Computed values

Calculations on an O atom (neighbours Ga at 1.83 Å (which has 4 O), Zn at 1.90 Å (3 O), In at 2.07 Å (6 O); 2.95 Å from the defect) at an O vacancy holding one H (charge -1; as H on metal; the missing O was bonded to 2 Ga and 2 Zn; nearest metals Ga at 1.8 Å, Zn at 2.5 Å, Ga at 2.9 Å, In at 3.3 Å and Zn at 3.5 Å) in amorphous InGaZnO4 of low density (5.24 g/cm³) with HSE06 ΔSCF on r²SCAN geometries (remark: not checked against measurements; a learned potential made the glass; it may ionize in a larger cell; metals trap two of the electrons, and in HSE06 such forms are almost never as stable as charge +1; includes a lasting rearrangement of the glass; without the cell's charged background, about 0.2 eV higher per unit of positive charge) yield an E_B(O 1s) − ⟨E_B(O 1s, defect-free film)⟩ of -0.55 eV.